DFT results

Compound & Space group & Case & Functional & Remark & Result \\
\hline
NbWB$_{2}$(111) slab & No. 38 & - & RPBE & - & E$_{ads}$ of CO (RPBE) -1.58 eV \\
Hf$_{3}$Ni$_{4}$Ge$_{4}$(011) slab & No. 71 & - & RPBE & - & E$_{ads}$ of CO (RPBE) -1.29 eV \\
YZr$_{2}$Sn(001) slab & No. 63 & - & RPBE & - & E$_{ads}$ of CO (RPBE) -3.44 eV \\
KNb4O6 & P4/mmm & (001) surface & RPBE & - & E$_{ads}$ of CO (RPBE) -0.626 eV \\
Ti$_{3}$NbC$_{4}$(01-18) slab & No. 166 & slab: large & RPBE & - & E$_{ads}$ of CO (RPBE) -1.054 eV \\
Mg$_{5}$HfPt$_{6}$(100) slab & No. 65 & slab: large & RPBE & - & E$_{ads}$ of CO (RPBE) -1.335 eV \\
TiNb$_{5}$C$_{4}$(100) slab & No. 12 & - & RPBE & - & E$_{ads}$ of CO (RPBE) -3.75 eV \\
La2Ru3Ge5 & Ibam & (010) surface & RPBE & - & E$_{ads}$ of CO (RPBE) -1.20 eV \\
Ti$_{2}$SiN(10-10) slab & No. 194 & - & RPBE & - & E$_{ads}$ of CO (RPBE) -0.87 eV \\
W2B & I4/mcm & (001) surface & RPBE & - & E$_{ads}$ of CO (RPBE) -2.143 eV \\
BiIn$_{3}$Te$_{2}$(110) slab & No. 139 & - & RPBE & relaxed again to a volume 9% larger than its try's & E$_{ads}$ of CO (RPBE) -0.02 eV; E$_{ads}$ of COOH (RPBE) 0.06 eV; ΔE_CO* − ΔE_COOH* calculated with RPBE -0.08 eV \\
CaMg4Pd2 & P42/mnm & (211) surface, slab: large & RPBE & - & E$_{ads}$ of CO (RPBE) -0.792 eV \\
HfGeSe(001) slab & No. 129 & - & RPBE & - & E$_{ads}$ of CO (RPBE) -0.206 eV \\
NiGeSb(100) slab & No. 14 & - & RPBE & - & E$_{ads}$ of CO (RPBE) -0.81 eV; E$_{ads}$ of COOH (RPBE) 0.02 eV; ΔE_CO* − ΔE_COOH* calculated with RPBE -0.83 eV \\
SrNiSn$_{3}$(100) slab & No. 107 & - & RPBE & - & E$_{ads}$ of CO (RPBE) -1.28 eV \\
In$_{5}$Bi$_{2}$Te(001) slab & No. 8 & - & RPBE & relaxed again to a volume 11% larger than its try's & E$_{ads}$ of CO (RPBE) -0.01 eV; E$_{ads}$ of COOH (RPBE) 0.35 eV; ΔE_CO* − ΔE_COOH* calculated with RPBE -0.35 eV \\